Calculated properties

compound & space group & method & result \\
\hline
ScTaO4 & Pnc2 & r²SCAN & median optical transition energy 7.994 eV \\
Sr2Y2Cu2SeSTe4 & Amm2 & GGA-PBEsol & median optical transition energy 3.753 eV; excess enthalpy over a mechanical mixture of Cmcm SrYCuSeTe2 and Cmcm SrYCuSTe2 0.653 meV/atom \\